DFT results

When Co6 Ta1 W1 (P6̄m2, no. 187) (ferromagnetic) is calculated with PBE, the formation energy is -0.16 eV/atom.
We ran PBE on δ-Ni₃Sb (+2% strain applied along the [001] axis) and found that its D(E) averaged from about 0.2 eV below to about 0.2 eV above E_F is 0.769 states/eV per atom, its strain energy is 2.080 meV per atom and its uniaxial stress (tension positive) is 2.555 GPa.
We ran optB88-vdW on Ga3 In1 P3 Sb1 (Pmm2, no. 25) and found that its D(E) averaged from about 0.2 eV below to about 0.2 eV above E_F is 0.018 states/eV per atom.
We ran PBEsol on C2 Pb1 Si2 Sn1 (P3m1, no. 156) (using the GeSi₂C₂Sn cell parameters) and found that its D(E) averaged from about 0.2 eV below to about 0.2 eV above E_F is 0.261 states/eV per atom.
When Bi1 S1 Sb1 Te2 (R3m, no. 160) ((0001) in-plane biaxial strain of -2%) is calculated with PBE+D3(BJ) (remark: doubtful), the static dielectric constant ε_0 is 107.7.
When Al4 Ti1 W1 (Amm2, no. 38) is calculated with LDA, the formation energy is -0.23 eV/atom.
When Ba1 P2 Pd2 (P4/mmm, no. 123) is calculated with LAK, the mean atomic volume is 22.2 Å³ per atom.
We ran PBEsol on Ge1 Hf1 O8 Si2 (I4̄m2, no. 119) ((110) in-plane biaxial strain of +2%) and found that its reciprocal of the direction-averaged inverse hole effective mass is 1.835 m_0, its strain energy is 7.688 meV per atom and its direction-averaged in-plane stress σ_ip (positive for tension) is 6.177 GPa.
When As1 F5 (I4/m, no. 87) (+1% biaxial strain parallel to (001), zero out-of-plane strain) is calculated with GW (G0W0 from PBE), the calculated minimum vertical band gap is 7.901 eV.
When ZrTa2Mo3C6 (P2/m) (+0.8% biaxial strain in the (001) plane) is calculated with PET-MAD-S 1.6 (machine-learned potential), the mean atomic volume is 11.1 Å³ per atom.
We ran PBE on Ga3 Ge1 (C2/m, no. 12) and found that its formation energy is 0.08 eV/atom.
We ran PBE on AlSb (F-43m) (+1% biaxial strain in the (111) plane) and found that its reciprocal of the direction-averaged inverse hole effective mass is 0.164 m_0, its strain energy is 2.046 meV per atom and its direction-averaged in-plane stress σ_ip (positive for tension) is 1.072 GPa. As measured, unstrained AlSb (F-43m) has a hole mass of 0.4 m_e (mean value).